| Crystal | Space group | Case | Method | Remark | Result |
|---|---|---|---|---|---|
| H3IO | #160 | - | SevenNet-l3i5+D3(BJ) (machine-learned potential) | doubtful: it relaxed to a cell whose proportions differ from the given one's by over 8% | volume 16.5 Å³ per atom |
| MnPd2Sn | Fm-3m | - | r2SCAN meta-GGA | - | calculated band gap 0.00 eV |
| MgHfAu2 | Fm-3m | - | r2SCAN meta-GGA | - | density of states within about 0.2 eV of the Fermi level 0.467 states/eV per atom; mean Fermi velocity 7.028 10⁵ m/s; shear modulus (Hill average) 39.36 GPa; Young's modulus (Hill average) 107.7 GPa; elastic constant C11 165.5 GPa; elastic constant C12 121.4 GPa |
| LaBiO2Br2 | P4mm | - | r2SCAN meta-GGA | - | formation energy -2.34 eV per atom |
| AsB2N | #122 | - | r2SCAN meta-GGA | - | lowest optical phonon at the zone centre (negative if imaginary) 267.1 cm⁻¹; mean lattice thermal conductivity at 300 K 80.37 W/(m K); lattice thermal conductivity across the c axis at 300 K 80.76 W/(m K); lattice thermal conductivity along the c axis at 300 K 79.60 W/(m K); mean lattice thermal conductivity at 300 K with a single isotope of each element 81.79 W/(m K) |
| Ag2Ca3Cu | #65 | - | WC | - | volume 23.3 Å³ per atom |
| FeHf2Rh | #123 | - | r2SCAN meta-GGA | - | formation energy -0.56 eV per atom |
| MoNi2Al | P4/mmm | - | DFT (PBEsol) | - | density of states within about 0.2 eV of the Fermi level 0.833 states/eV per atom; mean Fermi velocity 3.559 10⁵ m/s; shear modulus (Hill average) 98.76 GPa; Young's modulus (Hill average) 256.7 GPa; elastic constant C11 341.9 GPa; elastic constant C12 126.2 GPa |
| Rh2ZnGe | P4/mmm | - | DFT (PBEsol) | - | volume 13.4 Å³ per atom |
| NaO4PPt | #140 | - | DD-RSH-CAM | - | calculated band gap 6.74 eV |
| AsBi2Cs4PSr4 | #107 | - | r2SCAN meta-GGA | - | volume 45.3 Å³ per atom |
| Cl6RhSr | #166 | - | MS0 | - | calculated band gap 0.00 eV |
| chalcopyrite As2CdSn | - | uniaxial strain ∥ [110]: +2% | HISS | - | volume 28.0 Å³ per atom |
| HP1-SiS2 | P21/c | +0.8% uniaxial strain along [010] | N12-SX | - | calculated smallest direct gap 4.595 eV |
| SrCdOTe | P63mc | on the lattice of SrZnOTe | r2SCAN+D3(BJ)-ATM | without LO-TO splitting | highest zone-center phonon frequency 554 cm⁻¹ |
| AgBaLaS3 | #63 | +3% strain along [001], no Poisson relaxation | HSE06 hybrid DFT | - | calculated band gap 2.70 eV |
| CdMgO7V2 | #5 | - | PET-OMAD-S (machine-learned potential) | - | elastic Debye temperature 366.2 K |
| NiO | #166 | -3% strain along [1-100], no Poisson relaxation | mBEEF | - | net magnetic moment 0.00 μB per atom |
| As4BGaIn2 | #156 | - | PET-OMAD-S (machine-learned potential) | - | bulk modulus 64 GPa |
| Ge2La2Se | #166 | at 8 GPa | DFT (PBEsol) | - | volume 22.8 Å³ per atom |
| CaO6Sc2Zr | #146 | - | DFT (PBEsol) | - | calculated smallest direct gap 4.445 eV |
| Sc2S | P4/nmm | - | DFT (PBEsol) | - | volume 20.0 Å³ per atom |
| Al2AuNiTi2 | #187 | - | HISS | - | calculated band gap 0.00 eV |
| Cd2HgZnS4 | P3m1 | - | DFT-LDA | - | hole mass (harmonic mean over directions) 0.220 m_e |